First-principles data

Formula; Space group; Case; Theory; Remark; Result
hexagonal MoP; P6̄m2; free-standing 1.13 nm thick (11-20) film, 7 atomic layers, with 5.6 Cl atoms/nm² adsorbed in an ordered layer on the top face; PBEsol on rescaled r²SCAN geometries; functionals differ widely on its moments; density of states at the Fermi energy per conductor atom 0.839 states/(eV atom)
the reaction HCl* → Cl* + H* on Si-terminated IrSi(011) (axes b < a < c) precovered with 8.9 Cl per nm²; -; 1.57 nm² cell; RPBE//rev-vdW-DF2; -; "activation barrier relative to the adsorbed reactant 0.88 eV; reverse activation barrier from the separately adsorbed products 0.85 eV; ETS(covered) − ETS(clean), both relative to the gas phase 0.71 eV"
cubic W; Im3̄m; adsorbed atomic Cl on the (110) surface, unreconstructed, with the step along [1-11], on the vicinal (5 4 -1) surface with terraces 11.6 Å wide, one Cl per 8.2 Å of step, with Cl in the terrace's middle, bonded to 2 W of the terrace; GGA-PBEsol; -; "z − z(unrelaxed terrace) 2.03 Å; minimum Cl-W distance 2.46 Å"
bare (1̄11) surface of monoclinic HfO₂; -; "Si atom (in CH3Cl2Si; bonded to C and 2 Cl, and to O of the surface) of reacted SiMeCl3 (split into CH3Cl2Si (on Hf and O) and Cl (on Hf)), coverage 0.76 per nm²"; r²SCAN on r²SCAN+rVV10 geometries; other products may be lower; "net Bader charge of the silicon atom in the ground state 2.92 e; Si Bader charge (core-hole state, incl. hole charge) 2.41 e; number of electrons gained by the adsorbate on core-hole formation from Bader analysis, which overestimates the charge transfer 0.31"
Ru/Si-terminated CsCl-type RuSi(110) precovered with 8.2 Cl per nm², with SiH₄ adsorbed; -; 0.97 nm² cell; rev-vdW-DF2; "the surface itself rearranges; the layer has a lower arrangement that the search missed; the search may have missed a lower arrangement of the layer"; "nearest surface Ru distance from adsorbate Si 2.50 Å; nearest surface Ru distance from adsorbate H 1.67 Å; length of the longest Si-H bond within the adsorbed species 1.75 Å"
CH₃-terminated amorphous SiO₂ (4.1 Si-CH₃ nm⁻²); -; "C atom (in C5H2F6O2; bonded to 3 F and C; one of 2 alike) of reacted hexafluoroacetylacetone (enol) (turned into C6H5F6O2 (with CH3 from the slab, on Si)), coverage 0.69 per nm²"; r²SCAN ΔSCF on r²SCAN+rVV10 geometries; "not checked against measurements; one small patch, and a learned potential made the glass; other products may be lower"; "C 1s core-level shift relative to C bonded to 3 F and C in gas-phase Hhfac, averaged over 2 such atoms -1.53 eV; initial-state part of the C 1s shift (relative to C bonded to 3 F and C in gaseous Hhfac, a mean over 2 such atoms) -0.77 eV; final-state (screening) part of the C 1s shift (relative to C bonded to 3 F and C in gaseous Hhfac, a mean over 2 such atoms) -0.76 eV"
Si2N2O; Cmc21; F on O's site, net spin 1 μB at charge 0 and 0 μB at charge -1, in a metastable form at charge 0; DD-r²SCAN; "one charge is never the lowest (negative U); it has rearranged away from the named sites; one vibration describes it poorly; such values missed their lab check"; "HR factor, q = 0, starting at the q = -1 geometry 95; effective phonon energy ħΩ in charge state 0, along the 0/-1 configuration coordinate 23 meV; HR factor, q = -1, starting at the q = 0 geometry 79; effective phonon energy ħΩ in charge state -1, along the 0/-1 configuration coordinate 40 meV; PL band width W(0 K) for hole capture by the -1 state 0.61 eV"
Al(C2H5)3 adsorbed on Al-terminated Al3Ta(110) precovered with 17.9 Ta per nm²; -; 1.4 nm² cell; optB88-vdW//rev-vdW-DF2; "the same calculation in rev-vdW-DF2 missed its lab check on clean surfaces; an adsorbed state may be short-lived; it may split as it lands"; adsorption energy E_ads (negative = bound) -3.23 eV
Na-doped ZnTe (F-43m, 6.25% of Zn sites substituted, 1.1×10²¹ cm⁻³); -; periodic array of neutral dopants, at the undoped r2SCAN+rVV10 lattice, no spin-orbit coupling; TASK on r²SCAN geometries; not checked against measurements; hole–dopant scattering potential (rms matrix element × cell volume) for states 0.73 Å⁻¹ apart and 0.23 eV from the band edge 64 eV Å³
Sb_4 cluster on TiN(111) with F at 100% of the next-layer N sites; -; unreacted with the surface; GGA-PBEsol; "the same calculation in r2SCAN+rVV10 missed its lab check; the flat form may be barely stable, or a saddle; an idealized termination"; energy of the heaped or upright form relative to the flat-lying form -1.99 eV
Ca/Zr co-substituted wurtzite GaN with cation-site fractions of 16.7% Ca and 16.7% Zr; -; (0001) film at -2% biaxial strain, one quasi-random Ga32Ca8Zr8N48 cell, uniform polarization reversal through the layered hexagonal structure; LDA; not checked against measurements; "energy barrier for polarization reversal 400.5 meV per formula unit; energy of the switched state relative to the initial state, with the dopant sites unchanged -2.9 meV per formula unit; Ps along c (ΔP/2) 125.6 μC/cm2"
bare bixbyite Y2O3(111); -; reaction Y* + 3 HCl(g) + 2 N2H4(g) → Y vacancy holding 3 H + YCl3(N2H4)2(g) at a top Y atom (originally bonded to 5 O), 1.94 nm² cell; r²SCAN+rVV10; not checked against measurements; total reaction energy per atom removed -3.20 eV
an S vacancy near the interface of amorphous HfO2 on monolayer MoS2; -; 1.5 Å into the monolayer MoS2 from interface 2, total charge 0, reaction: the S vacancy + H2 → 2 H on its cations; HISS; "one path at one site in one model; not checked against measurements"; ΔE_rxn -0.47 eV
amorphous indium zinc oxide with an atomic In:Zn ratio of 2:1; -; "O atom (neighbours In at 2.07 Å (which has 6 O), In at 2.17 Å (6 O), In at 2.18 Å (5 O), In at 2.30 Å (5 O); 3.93 Å from the defect) at an O vacancy holding one H (charge -1; as H on metal; the missing O was bonded to 4 In; nearest metals In at 2.0 Å, In at 2.2 Å, In at 2.3 Å, In at 2.6 Å and Zn at 3.5 Å)"; HSE06 on r²SCAN geometries; "such values missed their lab check; a learned potential made the glass; it may ionize in a larger cell; metals trap two of the electrons, and in HSE06 such forms are almost never as stable as charge +1"; "¹⁷O NMR quadrupolar coupling parameter C_Q -2.37 MHz; electric field gradient asymmetry parameter 0.53"
the reaction [CH3][N]1[SiH]2[N]([CH3])[C]12[CH3]* → cyclo[C(CH3)(NCH3)N(CH3)SiH]* on Co(0001); -; -; harmonic transition-state theory on RPBE//rev-vdW-DF2; "the path may rise further; it probably has a faster way to split; only an estimate, as no saddle converged; further bonds break past the saddle"; "log10 of the rate constant of the forward reaction in s⁻¹ at 200 °C -10.8; log10 of the rate constant of the forward reaction in s⁻¹ at 300 °C -7.3; log10 of the rate constant of the forward reaction in s⁻¹ at 400 °C -4.9; log10 of the reverse rate coefficient in s⁻¹ at 300 °C 10.5; log10 of the reactive uptake coefficient per gas-surface collision at T = 300 °C -5.3"
cubic InAl₃P₄; P4̄3m; Sb substitutional on In, an ordered alloy; HSE; -; "shortest Sb–P bond length, q = +2 2.50 Å; Sb off-site displacement, q = +2 0.01 Å; shortest Sb–P bond length, q = +1 2.57 Å; Sb off-site displacement, q = +1 0.01 Å; shortest Sb–P bond length, q = 0 2.64 Å; Sb off-site displacement, q = 0 0.01 Å"
amorphous mixed oxide of indium, gallium and zinc in the atomic proportions 1:1:4; -; O atom (bonded to 1 In, 1 Ga and 2 Zn at 1.87 to 2.52 Å), defect-free, quenched sample 6; r²SCAN with semicore states; "such values missed their lab check; a learned potential made the glass"; ¹⁷O NMR quadrupolar coupling parameter C_Q 1.41 MHz
cubic ZrC; Fm3̄m; in tension along [111], other stresses relaxed; r²SCAN; past the first instability in r2SCAN; "lateral strain in the [11̄0] direction at 17.5% elongation -2.4 %; lateral strain in the [11̄0] direction at 20% elongation -2.7 %; lateral strain in the [11̄0] direction at 22.5% elongation -2.9 %; lateral strain in the [11̄0] direction at 25% elongation -3.2 %; lateral strain in the [11̄0] direction at 27.5% elongation -3.5 %; lateral strain in the [11̄0] direction at 30% elongation -3.7 %"
hydroxylated monoclinic ZrO2(-111), with 4.5 bridging OH per nm²; -; "surface Zr atom (bonded to 6 O, and to O and C of the adsorbate; 1.3 Å below the adsorbate-free surface's top heavy atom) beside intact adsorbed CO2, coverage 0.75 per nm²"; HSE06 ΔSCF on r²SCAN+rVV10 geometries; "its lab check passed, but had no case like this; a bond of the surface opens; less sure for a transition metal in a compound"; Zr 3d5/2 relative binding energy (substrate line set to zero) 0.44 eV
diamond(111) with one H on each top C atom; -; etch step (*C)3CH + H2O(g) + H2O(g) → (*C)3C(OH) + H2(g) + H2O(g) (H2O replacing H, with a second H2O as the proton's relay), 0.88 nm² cell; r²SCAN+rVV10; not checked against measurements; E_rxn (non-interacting products minus non-interacting reactants) 0.82 eV
α-Al₂O₃; R3̄c; C substitutional on Al, net spin 1 μB at charge 0 and 0 μB at charge -1; HSE; "it has rearranged away from the named sites; such values missed their lab check"; "Franck–Condon relaxation energy in charge state 0 after a vertical transition from charge state -1 2.72 eV; HR factor, q = 0, starting at the q = -1 geometry 48; effective phonon energy ħΩ in charge state 0, along the 0/-1 configuration coordinate 52 meV; Franck–Condon relaxation energy in charge state -1 after a vertical transition from charge state 0 2.65 eV; HR factor, q = -1, starting at the q = 0 geometry 36; effective phonon energy ħΩ in charge state -1, along the 0/-1 configuration coordinate 70 meV"
clean Pt(111); -; ordered monolayer of the phosphonic acid C2H7O3P (R-PO(OH)2 → RPO3H* + ½ H2, R = ethyl), 4.28 molecules per nm², 2 per cell; rev-vdW-DF2; "this kind of calculation missed its lab check; such changes were mostly too negative"; work function shift relative to the uncoated surface -2.09 eV
amorphous mixed oxide of indium, gallium and zinc in the atomic proportions 1:4:1; -; "Zn atom (bonded to 4 O; 2.60 Å from the defect) at an O vacancy holding two H (charge +2; as one H on metal and a hydroxyl; the missing O was bonded to 1 In, 1 Ga and 2 Zn; nearest metals Zn at 1.9 Å, Zn at 2.0 Å, Ga at 2.2 Å, In at 2.4 Å and Ga at 3.5 Å)"; r²SCAN; "not checked against measurements; a learned potential made the glass; the structure isn't a minimum in HSE06; without the cell's charged background, about 0.2 eV higher per unit of positive charge; with the core hole its sign may differ"; "initial-state contribution to the Zn 1s binding energy shift from the average over Zn atoms in the defect-free film 0.20 eV; ΔEB(Zn 1s, initial state) with respect to the same site in the defect-free cell -0.03 eV"
rutile TiO₂; P4₂/mnm; Al-H pair (Al_Ti–Hᵢ), charge +1, spin 1/2, about C1 symmetry, nucleus: Al with 6 O at 1.87 to 1.96 Å, part of the defect, 1.94 Å from the atom with the most spin; DD-PBE0 on HSE06 geometries; -; "e²qQ/h of ²⁷Al -2.00 MHz; site spin magnetisation (Voronoi-cell integration) -0.006 electrons"